Simulation summary

1. GaAl2B2As5 (space group Imm2, no. 44): r²SCAN volume 19 Å³/atom